Calculations on tetragonal La2RhPdB2N2 (space group P-4m2) with TM yield an energy of formation of -1.11 eV/atom.

Calculations on hexagonal Sc3RuCoGa4 (space group P-6) with MS0 (remark: doubtful: it includes the strain energy of another functional's geometry) yield an energy of formation of -0.65 eV/atom.

Calculations on hexagonal Ru2Ge (space group P6_3/mmc) with PET-OMat-S (machine-learned potential) yield an energy of formation of 0.09 eV/atom.

With PET-OMAD-S+D3(BJ) (machine-learned potential), we obtain for triclinic MgGaAlSe2TeS (space group P1) an energy of formation of -0.78 eV/atom.

With MACE-MPA-0 (machine-learned potential), we obtain for monoclinic Ga3In2N4Sb (space group Cm) an energy of formation of -0.07 eV/atom.

With RPA@r²SCAN, we obtain for trigonal ZrPtSe2Te2 (space group P-3m1) an energy of formation of -0.68 eV/atom.

With HSE06, we obtain for tetragonal Y4HfAu5 (space group P4/mmm) (remark: doubtful: it includes the strain energy of another functional's geometry) an energy of formation of -0.80 eV/atom.

Calculations on orthorhombic Nb3Ti4Ge4 (space group Immm) with N12 (remark: doubtful: it includes the strain energy of another functional's geometry) yield an energy of formation of -0.55 eV/atom.

With r2SCAN, we obtain for tetragonal AgPd2Zn (space group P4/mmm) (Cmmm symmetry prior to relaxation) an energy of formation of -0.32 eV/atom.

Calculations on NaLiAgF6 (space group P-31c) with WC (remark: doubtful: it includes the strain energy of another functional's geometry) yield an energy of formation of -1.74 eV/atom.

With r2SCAN, we obtain for CoSn (space group C2/m) an energy of formation of 0.10 eV/atom. As measured, CoSn (P6/mmm) has a formation enthalpy of -7 kcal/mol (298 K).

Calculations on cubic TaRuFeAl (space group F-43m) with PBEsol yield an energy of formation of -0.57 eV/atom.

Calculations on orthorhombic CsScTe2 (space group Ama2) with TPSS (remark: doubtful: it includes the strain energy of another functional's geometry) yield an energy of formation of -1.22 eV/atom.

With optB88-vdW, we obtain for orthorhombic trinickel aluminide (Ni3Al) (space group Cmmm) (remark: doubtful: it includes the strain energy of another functional's geometry) an energy of formation of -0.37 eV/atom. In the lab, Ni3Al (L1_2, Pm-3m) shows a formation enthalpy of -37.5 kcal/mol, or -0.407 eV/atom.

With r2SCAN, we obtain for BaGdGe2 (space group Cmcm) an energy of formation of -0.78 eV/atom.

Calculations on tetragonal Fe4Co3Pd (space group I4/mmm) with PBEsol yield an energy of formation of 0.04 eV/atom.

With r2SCAN, we obtain for cabriite (Pd2CuSn) an energy of formation of -0.32 eV/atom.

Calculations on tetragonal Hf3ZrO8 (space group P-4m2) with optB88-vdW (remark: doubtful: it includes the strain energy of another functional's geometry) yield an energy of formation of -3.84 eV/atom.

Calculations on NaAlS2 (space group R3m) with PET-MAD-S 1.6 (machine-learned potential) yield an energy of formation of -1.31 eV/atom.

Calculations on monoclinic C3H9ClSn (space group P2_1/m) with r²SCAN+rVV10+SOC yield an energy of formation of -0.26 eV/atom.

Calculations on W2RuAg (space group P4/mmm) with r²SCAN-L yield an energy of formation of 0.47 eV/atom.

With PET-OMat-S (machine-learned potential), we obtain for triclinic MgCdGe2As4 (space group P1) an energy of formation of -0.17 eV/atom.

Calculations on orthorhombic MgZn2SeTe2 (space group Immm) with HSE06 (remark: doubtful: it includes the strain energy of another functional's geometry) yield an energy of formation of -0.57 eV/atom.

With HSE06, we obtain for hexagonal Ba5Mg (space group P-62m) an energy of formation of 0.07 eV/atom.

Calculations on rhombohedral LuYAsSb (space group R3m) with OFR2 yield an energy of formation of -1.42 eV/atom.

With PET-OMAD-S (machine-learned potential), we obtain for In7N3P3As (space group Imm2) an energy of formation of 0.00 eV/atom.

With r2SCAN, we obtain for monoclinic bismuth orthoniobate (BiNbO4) (space group P2/c) an energy of formation of -2.34 eV/atom.

With r2SCAN, we obtain for tetragonal Mg4Ta2Pd3Pt3 (space group P4/mmm) an energy of formation of -0.70 eV/atom.

With HSE06, we obtain for hexagonal BaBi (space group P6_3/mmc) (remark: doubtful: it includes the strain energy of another functional's geometry) an energy of formation of -1.02 eV/atom.

With PBEsol, we obtain for KInSe2 (space group I-42d) an energy of formation of -0.85 eV/atom.

With LDA, we obtain for InGa5P2Bi4 (space group P3m1) (remark: doubtful: it includes the strain energy of another functional's geometry) an energy of formation of 0.03 eV/atom.

Calculations on rhombohedral Mo6Pt7 (space group R-3m) with r2SCAN yield an energy of formation of 0.02 eV/atom.